formula  symmetry  case  functional  remark  result  observed
fluorite CdF2  -  under biaxial strain of +2% in the (111) plane, other dimensions fixed  DFT-PBE  -  lowest optical phonon at the zone centre (negative if imaginary) 167.3 cm⁻¹; mean electronic relative permittivity 2.832; long-wavelength refractive index (mean over directions) 1.683; birefringence (extraordinary less ordinary index) 0.003  unstrained CdF2 (Fm-3m): refractive index = 1.56 (at 589 nm, 298 K); unstrained CdF2 (fluorite, Fm-3m): electronic permittivity = 2.4 (80 K)
Al2B3N5  C2, #5  -3% biaxial strain parallel to (001)  DFT-PBEsol  -  mean electron effective mass 0.39 m_e  -
SrPbZrSnO6  Pm  -  SevenNet-l3i5 (machine-learned potential)  -  volume 14.6 Å³/atom  -
CaGaAl2As (calcium gallium aluminum arsenide)  P3m1, #156  -  PW91  -  formation energy -0.44 eV/atom  -
GeSi9  I-4  -1.6% biaxial strain in the (001) plane  GLLB-SC  -  computed smallest direct gap 1.345 eV  -
AgBiSe2 (silver bismuth selenide)  P4/mmm, #123  -  DFT-PBEsol  -  formation energy -0.16 eV/atom  AgBiSe2 (P-3m1): formation enthalpy = -94.1 kJ/mol (298 K, EMF)
ordered In0.5Al0.5As0.5P0.5  Pmm2, #25  -  PBE0@PBE  -  computed band gap 2.24 eV  -
ordered KTa0.5Nb0.5O3  P4/mmm, #123  ε_[001] = -2.4%, uniaxial  DFT-PBE  -  volume 12.8 Å³/atom  -
Ru4PdNi3Si4  Pm  +1% uniaxial strain along [010]  DFT-r2SCAN  -  computed band gap 0.00 eV  -
WMoSSe3  P3m1  -1% biaxial strain in the (0001) plane  PBE0@PBE  -  computed smallest direct gap 2.934 eV  -
ScLuO3 (scandium lutetium oxide)  P3m1, #156  -  DFT-PBE  -  mean electron effective mass 1.03 m_e  -
Cu3In2AlO6 (copper indium aluminum oxide)  C2/m, #12  ε_[001] = +3%, uniaxial  DFT-PBE  -  mean electron effective mass 0.50 m_e  -
Th2PO2I  P4mm, #99  -  DFT-r2SCAN  without LO-TO splitting  highest zone-center phonon frequency 490 cm-1  -
ordered Cu3CrO4Br0.5Cl0.5  P4mm, #99  -  PET-OMat-S (machine-learned potential)  -  lowest optical phonon at the zone centre (negative if imaginary) -55.21 cm⁻¹  -
wurtzite InSb  -  -0.5% biaxial strain parallel to (11-20)  MACE-MPA-0 (machine-learned potential)  -  energy relative to the unstrained cell 0.379 meV/atom; mean in-plane stress, positive in tension -0.335 GPa  -
zinc-blende MgS  -  -  GW (G₀W₀@LDA)  -  computed smallest direct gap 5.013 eV  -